{"compound": "hexagonal Zr₃PtRh₂Zn₃", "space_group": "P-62m, hexagonal", "method": "DFT-r2SCAN", "elastic constant C33 [GPa]": 177.3, "elastic constant C44 [GPa]": 59.99, "Poisson's ratio (Hill average)": 0.370, "longitudinal speed of sound in a polycrystal [km/s]": 4.762, "transverse speed of sound in a polycrystal [km/s]": 2.163, "elastic Debye temperature [K]": 282.5}
{"compound": "tetragonal KRb₄CuO₂Se", "space_group": "P4/mmm, tetragonal", "method": "DFT-PBEsol", "elastic constant C33 [GPa]": 56.13, "elastic constant C44 [GPa]": 6.55, "Poisson's ratio (Hill average)": 0.314, "longitudinal speed of sound in a polycrystal [km/s]": 3.312, "transverse speed of sound in a polycrystal [km/s]": 1.723, "elastic Debye temperature [K]": 184.9}
{"compound": "tetragonal GaAl₂PAs₂", "space_group": "I-4m2, tetragonal", "method": "DFT (LDA)", "elastic constant C33 [GPa]": 119.0, "elastic constant C44 [GPa]": 56.98, "Poisson's ratio (Hill average)": 0.269, "Vickers hardness (empirical estimate) [GPa]": 6.679, "longitudinal speed of sound in a polycrystal [km/s]": 5.981, "transverse speed of sound in a polycrystal [km/s]": 3.365}
{"compound": "trigonal Ta₆CN₂", "space_group": "P312, trigonal", "method": "DFT-PBEsol", "elastic constant C33 [GPa]": 520.1, "elastic constant C44 [GPa]": 174.9, "Poisson's ratio (Hill average)": 0.269, "longitudinal speed of sound in a polycrystal [km/s]": 5.736, "transverse speed of sound in a polycrystal [km/s]": 3.224, "elastic Debye temperature [K]": 451.6}
{"compound": "trigonal ZrNb₃S₈", "space_group": "P-3m1, trigonal", "method": "HSE06+D3(BJ)", "elastic constant C33 [GPa]": 75.73, "elastic constant C44 [GPa]": 27.86, "Poisson's ratio (Hill average)": 0.178}
{"compound": "rhombohedral MgZnTiSnO₆", "space_group": "R3, rhombohedral", "method": "DFT-PBEsol", "elastic constant C33 [GPa]": 219.7, "elastic constant C44 [GPa]": 44.50, "highest zone-centre vibration of the computed cell [cm⁻¹]": 665.2, "energy of mixing from Zn2TiSnO6 and Mg2TiSnO6 in the R3 structure [meV/atom]": -9.017, "Poisson's ratio (Hill average)": 0.326, "longitudinal speed of sound in a polycrystal [km/s]": 6.604}
{"compound": "tetragonal Hf₄PtPd", "space_group": "P4/mmm, tetragonal", "method": "DFT-PBEsol", "elastic constant C33 [GPa]": 177.1, "elastic constant C44 [GPa]": 85.14, "Poisson's ratio (Hill average)": 0.319, "longitudinal speed of sound in a polycrystal [km/s]": 4.018, "transverse speed of sound in a polycrystal [km/s]": 2.072, "elastic Debye temperature [K]": 259.6}
{"compound": "tetragonal YScGa", "space_group": "P4/nmm, tetragonal", "method": "DFT-PBEsol", "elastic constant C33 [GPa]": 97.31, "elastic constant C44 [GPa]": 26.69, "Drude plasma energy (mean over directions) [eV]": 2.403, "Drude plasma energy (in the basal plane) [eV]": 2.458, "Drude plasma energy (along c) [eV]": 2.290, "resistivity times mean free path, ρλ (mean over directions) [10⁻¹⁶ Ω m²]": 15.62}